Computed values

When the reaction Al(hfac)* + Hhfac(g) → Al(hfac)2* + H* (on O) at a top Al atom (originally bonded to 3 O) on bare (0001) face of alpha-phase Al$_{2}$O$_{3}$ (1.37 nm² cell) is calculated with RPBE//r2SCAN+rVV10 (remark: not checked against measurements; crowded by its periodic images), the energy change on ligand uptake is -0.90 eV.
We ran r2SCAN+rVV10 on the reaction Hf(hfac)2* + Hhfac(g) → Hf(hfac)3* + H* (on O) at a top Hf atom (originally bonded to 6 O) on bare monoclinic HfO2(-111) (1.31 nm² cell) (remark: not checked against measurements; a state may be metastable; crowded by its periodic images; the last uptake includes an O atom's return to its site) and found that its energy change on ligand uptake is -0.01 eV.
We ran r2SCAN+rVV10 on the reaction AlBr2* + F* + SiBr4(g) → AlBr3* + SiFBr3(g) at the added Al atom (originally bonded to 5 F) on α-AlF$_{3}$(01$\bar{1}$2) plus one AlF$_{3}$ unit (1.92 nm² cell) (remark: not checked against measurements; a state may be metastable) and found that its energy change on ligand uptake is -0.02 eV.
We ran rev-vdW-DF2//r2SCAN+rVV10 on the reaction Hf(OiPr)3* + iPrOH(g) → Hf(OiPr)4* + H* (on O) at a top Hf atom (originally bonded to 6 O) on clean m-HfO$_{2}$($\bar{1}$11) (1.31 nm² cell) (remark: not checked against measurements; a state may be metastable; crowded by its periodic images; the last uptake includes an O atom's return to its site) and found that its energy change on ligand uptake is -1.06 eV.